When an O atom (neighbours In at 2.08 Å (which has 4 O), In at 2.18 Å (5 O), In at 2.28 Å (6 O), In at 2.33 Å (5 O); 2.65 Å from the defect) at an O vacancy (charge +2; the missing O was bonded to 3 In and 1 Ga; nearest metals In at 1.7 Å, Ga at 2.5 Å, In at 2.5 Å, In at 2.6 Å and Zn at 3.0 Å) in low-density non-crystalline InGaZnO<sub>4</sub> (mass density 5.53 g/cm³) is calculated with HSE06 on r²SCAN geometries (remark: such values missed their lab check; a learned potential made the glass; includes a lasting rearrangement of the glass), the ¹⁷O C_Q is -2.89 MHz and the η<sub>Q</sub> is 0.59.

When an O atom (bonded to 2 In and 1 Ga; 3.53 Å from the defect) at interstitial H (charge +1; as a hydroxyl; nearest metals Ga at 2.5 Å, Ga at 2.5 Å, In at 2.6 Å, Ga at 2.7 Å and In at 3.1 Å) in a-In–Ga–Zn–O with cation ratio In:Ga:Zn = 2:2:1 is calculated with LAK on r²SCAN geometries (remark: such values missed their lab check; a learned potential made the glass; the sign means little, as η is near 1), the ¹⁷O C_Q is -4.03 MHz.

We ran LAK on r²SCAN geometries on an O atom (bonded to 2 In and 2 Zn; 2.83 Å from the defect) at an O vacancy holding one H (charge +1; as H on metal; the missing O was bonded to 1 In, 1 Ga and 1 Zn; nearest metals Zn at 1.8 Å, In at 2.2 Å, Ga at 2.7 Å, Zn at 3.3 Å and Zn at 3.7 Å) in a-In–Ga–Zn–O with cation ratio In:Ga:Zn = 1:3:2 (remark: such values missed their lab check; a learned potential made the glass) and found that its ¹⁷O C_Q is 2.98 MHz.

We ran HSE06 on r²SCAN geometries on an O atom (bonded to 3 In and 1 Ga at 1.86 to 2.27 Å) in a-InGaO (In:Ga = 3:1) (melt-quench model no. 2, without defects) (remark: such values missed their lab check; a learned potential made the glass) and found that its ¹⁷O C_Q is -1.91 MHz.

When an O atom (bonded to 2 In and 1 Zn; 2.63 Å from the defect) at interstitial H (charge +1; as a hydroxyl; nearest metals In at 2.6 Å, In at 2.6 Å, In at 2.7 Å, In at 2.8 Å and Zn at 3.5 Å) in amorphous In-Ga-Zn oxide (In:Ga:Zn = 5:1:6) is calculated with HSE06 on r²SCAN geometries (remark: such values missed their lab check; a learned potential made the glass; includes a lasting rearrangement of the glass; the sign means little, as η is near 1), the ¹⁷O C_Q is -5.43 MHz.

When an O atom (bonded to 1 In, 1 Ga and 1 Zn at 1.86 to 2.13 Å) in a-In–Ga–Zn–O with cation ratio In:Ga:Zn = 3:2:1 (melt-quench model no. 1, without defects) is calculated with r²SCAN with semicore states (remark: such values missed their lab check; a learned potential made the glass), the ¹⁷O C_Q is 5.06 MHz.

We ran HSE06 on r²SCAN geometries on an O atom (bonded to 1 In, 1 Ga and 2 Zn; to 1 In, 1 Ga and 1 Zn without the defect; 3.28 Å from the defect) at an O vacancy holding one H (charge -1; as H on metal; the missing O was bonded to 3 In and 1 Ga; nearest metals Ga at 1.6 Å, In at 2.2 Å, In at 2.4 Å, In at 2.5 Å and Ga at 3.4 Å) in amorphous In-Ga-Zn oxide (In:Ga:Zn = 2:1:2) (remark: such values missed their lab check; a learned potential made the glass; the structure isn't a minimum in HSE06; it may ionize in a larger cell; metals trap two of the electrons, and in HSE06 such forms are almost never as stable as charge +1) and found that its ¹⁷O C_Q is 3.68 MHz.

We ran r²SCAN on an O atom (bonded to 2 In and 1 Ga; 3.19 Å from the defect) at an O vacancy (charge +2; the missing O was bonded to 2 In, 1 Ga and 1 Zn; nearest metals Zn at 2.2 Å, Ga at 2.4 Å, In at 2.4 Å, In at 2.6 Å and Zn at 3.5 Å) in a-In–Ga–Zn–O with cation ratio In:Ga:Zn = 2:1:1 (remark: such values missed their lab check; a learned potential made the glass) and found that its ¹⁷O C_Q is 5.19 MHz and its η<sub>Q</sub> is 0.42.

When an O atom (bonded to 3 In and 1 Zn; 3.82 Å from the defect) at interstitial H (charge -1; as a hydroxyl; nearest metals In at 2.4 Å, In at 2.6 Å, In at 2.6 Å, Ga at 2.7 Å and In at 3.0 Å) in a-In–Ga–Zn–O with cation ratio In:Ga:Zn = 5:1:3 is calculated with LAK on r²SCAN geometries (remark: such values missed their lab check; a learned potential made the glass; the structure isn't a minimum in HSE06; it may ionize in a larger cell; metals trap two of the electrons, and in HSE06 such forms are almost never as stable as charge +1), the ¹⁷O C_Q is -1.53 MHz.

When an O atom (bonded to 2 In, 1 Ga and 1 Zn; 3.96 Å from the defect) at an O vacancy holding one H (charge +1; as H on metal; the missing O was bonded to 2 In and 1 Zn; nearest metals In at 2.0 Å, Zn at 2.1 Å, In at 2.1 Å, Ga at 3.5 Å and In at 3.5 Å) in a-In–Ga–Zn–O with cation ratio In:Ga:Zn = 4:2:3 is calculated with HSE06 on r²SCAN geometries (remark: such values missed their lab check; a learned potential made the glass), the ¹⁷O C_Q is -2.11 MHz.

We ran HSE06 on r²SCAN geometries on an O atom (bonded to 2 In and 1 Ga at 1.84 to 2.15 Å) (the lower in coupling of 2 such) in a-In–Ga–Zn–O with cation ratio In:Ga:Zn = 3:1:1 (melt-quench model no. 2, without defects) (remark: such values missed their lab check; a learned potential made the glass) and found that its ¹⁷O C_Q is -3.66 MHz.

We ran r²SCAN on an O atom (bonded to 1 In and 2 Zn; 2.74 Å from the defect) at interstitial H (charge -1; as H on metal; nearest metals In at 1.9 Å, In at 1.9 Å, In at 3.0 Å, In at 3.1 Å and In at 3.4 Å) in amorphous In-Zn oxide (In:Zn = 2:1) (remark: such values missed their lab check; a learned potential made the glass; the structure isn't a minimum in HSE06; usually not the lowest form at this charge) and found that its ¹⁷O C_Q is -5.17 MHz and its η<sub>Q</sub> is 0.80.

We ran r²SCAN on an O atom (bonded to 4 In; 3.47 Å from the defect) at interstitial H (charge +1; as a hydroxyl; nearest metals In at 2.4 Å, In at 2.8 Å, In at 2.8 Å, In at 2.9 Å and Ga at 3.0 Å) in a-In–Ga–Zn–O with cation ratio In:Ga:Zn = 4:1:1 (remark: such values missed their lab check; a learned potential made the glass) and found that its ¹⁷O C_Q is -1.87 MHz and its η<sub>Q</sub> is 0.74.

When an O atom (bonded to 2 In and 1 Ga at 1.83 to 2.12 Å) (the higher in coupling of 2 such) in a-InGaO (In:Ga = 1:1) (melt-quench model no. 4, without defects) is calculated with LAK on r²SCAN geometries (remark: such values missed their lab check; a learned potential made the glass), the ¹⁷O C_Q is 4.63 MHz.

We ran r²SCAN on an O atom (bonded to 1 In and 3 Zn; 2.09 Å from the defect) at interstitial H (charge -1; as H on metal; nearest metals Ga at 1.5 Å, In at 2.3 Å, Zn at 2.5 Å, Zn at 2.5 Å and Zn at 3.1 Å) in a-In–Ga–Zn–O with cation ratio In:Ga:Zn = 1:1:4 (remark: such values missed their lab check; a learned potential made the glass; usually not the lowest form at this charge; includes a lasting rearrangement of the glass; the sign means little, as η is near 1) and found that its ¹⁷O C_Q is -2.41 MHz and its η<sub>Q</sub> is 0.94.

When an O atom (bonded to 3 In; 2.94 Å from the defect) at interstitial H (charge -1; as H on metal; nearest metals In at 1.7 Å, In at 2.0 Å, In at 3.0 Å, In at 3.1 Å and In at 3.1 Å) in amorphous In2O3 is calculated with LAK on r²SCAN geometries (remark: such values missed their lab check; a learned potential made the glass; usually not the lowest form at this charge; includes a lasting rearrangement of the glass), the ¹⁷O C_Q is 5.21 MHz.